DFT results

BaAu4Sb2 in R-3m was studied in r2SCAN+rVV10, where its theoretical band-gap energy equals 0.0 eV.

hexagonal La<sub>5</sub>Ge<sub>3</sub>C in P6<sub>3</sub>/mcm was studied in r2SCAN+rVV10, where its magnetic moment equals 0.0 μB/atom.

monoclinic Hg<sub>2</sub>BaO<sub>2</sub> in C2/m was studied in G0W0 with spin-orbit coupling, where its theoretical band-gap energy equals 3.1 eV.

Within r2SCAN, harmonic, rhombohedral ScAgS<sub>2</sub> in R-3m is found to have a lowest zone-center optical phonon frequency from r2SCAN (imaginary modes shown as negative) of 41 cm-1, a highest Γ-point phonon frequency without LO-TO splitting (r2SCAN) of 304 cm-1, a lowest r2SCAN vibrational frequency among modes that double the unit cell (negative for an imaginary mode) of 9 cm-1, a frequency of the leading phonon instability in r²SCAN (negative, 0 if no mode is unstable) of 0 cm-1, a phonon cutoff frequency from r2SCAN of 361 cm-1 and a r²SCAN mean phonon frequency of 168 cm-1.

tetragonal ZnYAsO in P4/nmm was studied in DFT (r2SCAN), where its incompressibility equals 83 GPa.

Within Boltzmann equation in r2SCAN, with Y's mass set to 27, orthorhombic AlYO<sub>3</sub> (temperature: 300, grain: 20, mass of: Y, mass: 27.0) is found to have a share of κ<sub>lat</sub> due to interband phonon tunnelling at 300 K (r2SCAN, Boltzmann equation, mass substitution on one element) of 5 %, a four-phonon scattering fraction for heat-carrying modes at 300 K from the Boltzmann transport equation with r2SCAN and an altered atomic mass for one element of 5 %, a Λ<sub>50</sub> at 300 K (phonon BTE, r2SCAN, mass of one element changed) of 41.2 nm and a κ<sub>l</sub>,avg (T = 300 K, grain size 20 nm, BTE/r2SCAN, mass of one species altered) of 6.64 W/mK.

orthorhombic BiSeI in Pnma was studied in G0W0@r2SCAN (with r2SCAN's spin-orbit coupling added), where its theoretical lowest direct G₀W₀ quasiparticle gap including SOC equals 1.62 eV and its theoretical E<sub>g</sub>,dir − E<sub>g</sub> (G0W0+SOC) equals 0.01 eV.

monoclinic Nb<sub>2</sub>CaO<sub>6</sub> in C2/m was studied in DFT-PBE, where its calculated density equals 4.19 g/cm3, its formation energy with respect to competing phases equals -40 meV/atom and its atomization energy per atom equals 6.72 eV atom⁻¹. Experimentally, Nb2CaO6 (Pbcn) has a density of 4.72 g/cm³.

orthorhombic Fe<sub>3</sub>Cr<sub>2</sub>B<sub>4</sub> in Immm was studied in a learned potential, Reuss's bound at 300 K, on a structure that the potential relaxed and DFT didn't, where its Reuss-averaged bulk modulus B<sub>R</sub> at 300 K (ML potential) equals 203.7 GPa.

Within r2SCAN+rVV10, rhombohedral ThCuLiI<sub>6</sub> in R3 is found to have a mean atomic volume of 37 Å3/atom.

LiCuHfSe2S in Cmcm was studied in DFT (r2SCAN), where its formation energy from the elements equals -1.2 eV atom⁻¹.

tetragonal ZrMgHo<sub>2</sub>As<sub>4</sub> in P4/mmm was studied in DFT-PBEsol, where its fully quasi-harmonic average linear thermal expansivity at 300 K using the PBEsol functional equals 12.0 ×10⁻⁶ K⁻¹ and its PBEsol percentage of the other modes' thermal expansion cancelled at 300 K by phonons that stiffen on expansion equals 2 %.

Within r2SCAN, from the optical spectrum, stumpflite (PtSb) is found to have an intraband plasma frequency of 6.52 eV.

Within DFT-PBEsol, Ba2YCu3O7 in Pmmm is found to have a transport spin polarization (negative if minority spins dominate) of 0.0 %.

Within r2SCAN+U, Li2VO(P2O7) in P21/c is found to have a formation energy from the elements of -2.5 eV atom⁻¹.

monoclinic Sn<sub>2</sub>O<sub>3</sub> in P2<sub>1</sub>/c was studied in r2SCAN with independent particles and HSE06's gap, at long wavelengths, where its long-wavelength birefringence in the independent-particle approximation equals 0.078 and its index of refraction n(λ → ∞) at the independent-particle level equals 2.20.